First-principles data

Compound & Symmetry & Case & Method & Remark & Result \\
\hline
single O$_2$ molecule in an interstitial position in amorphous InGaZnO$_4$ & - & cavity-adjacent site, triplet η¹-O$_2$ on In when q = 0, r(In–O) = 2.63 Å, terminal O not metal-coordinated & HISS & a learned potential made the glass; not checked against measurements, and a related check on crystals missed; one site in one model & U_eff -0.19 eV \\
alpha-quartz silica & P3$_2$21, #154 & niobium atom occupying a silicon lattice site, μ$_{tot}$(q = -1) = 2 μB, μ$_{tot}$(q = -2) = 1 μB & HSE06 & - & mass-weighted displacement ΔQ between charge states -1 and -2 10.65 amu^½ Å; maximum atomic displacement between charge states -1 and -2 1.42 angstrom \\
dissociation of adsorbed CH3CNC into adsorbed CH2CNC and H on Ru(0001) & - & - & rev-vdW-DF2 & not checked against measurements & ΔE$_{rxn}$ (species adsorbed separately) -0.24 eV \\
a free-standing (101) film of 5 cation layers cut from tetragonal (P42/nmc) HfO2 & - & indexed on a 3.6 × 3.6 × 5.2 Å cell, with 2 × (O replaced by NH) on each face per 45 Å² cell & PBEsol on r²SCAN+rVV10 geometries & not checked against measurements; it may have no barrier to the lower form; only metastable & surface formation energy (mean of both faces, relative to the crystal and free NH3 and H2O at 0 K) 1.9 J m-2; formation energy relative to bulk monoclinic P21/c and gas-phase NH$_3$ and H$_2$O at 0 K 660.3 meV per cation; surface functionalization energy per O replaced by NH (from the bare film, reactant NH$_3$, byproduct H$_2$O, negative if downhill) 0.895 eV \\